Calculated properties

rVV10 predicts that WZr2S3Se3 [P3m1] has an atomic volume of 22.9 Å³ per atom. r2SCAN predicts that Ga5N8Sc3 [P3m1, No. 156] has an atomic volume of 12.5 Å³ per atom. r2SCAN predicts that PdCu4Sb [F-43m] (+3.38% shear strain between [001] and [110]) has a near-Fermi-level density of states (DOS, window half-width ≈ 0.2 eV) of 0.386 states/eV per atom, a strain energy of 2.175 meV per atom and a shear stress τ of 1.530 GPa. PBEsol predicts that AgAu2Ca3Pt3Sr3 [C2, No. 5] has a B0 of 53 GPa.